Computed values

r2SCAN+rVV10 gives monoclinic (P21/c) HfO2 with Y on 3.12% and Gd on 3.12% of cation sites and compensating vacancies on 1.56% of O sites (zero pressure, one Hf30YGdO63 SQS) an average Z*_Born(Y) of 3.93 e, an average Z*_Born(Hf) of 5.11 e, an average Z*_Born(Gd) of 3.96 e and an average Z*_Born(O) of -2.56 e.

r2SCAN+rVV10 predicts that monoclinic (P21/c) HfO2 with Y on 12.5% of the cation sites and compensating vacancies on 3.12% of the O sites, with the dopants filling adjacent cation planes in turn, normal to the polar phase's c axis (stress-free, Hf28Y4O62 cell) has an average Z*_Born(Y) of 3.90 e, an average Z*_Born(Hf) of 5.09 e and an average Z*_Born(O) of -2.55 e.

r2SCAN+rVV10 gives Pca2₁ HfO2 with 6.25% Y on cation sites, compensated by vacancies on 1.56% of O sites (zero pressure, one Hf30Y2O63 SQS) an average Z*_Born(Y) of 3.96 e, an average Z*_Born(Hf) of 5.17 e and an average Z*_Born(O) of -2.59 e.

r2SCAN+rVV10 predicts that the polar Pca2₁ phase of HfO2 with 3.12 cat.% Y and 3.12 cat.% Ta (zero pressure, one Hf30YTaO64 SQS) has an average Z*_Born(Y) of 4.01 e, an average Z*_Born(Hf) of 5.21 e, an average Z*_Born(Ta) of 6.19 e and an average Z*_Born(O) of -2.60 e.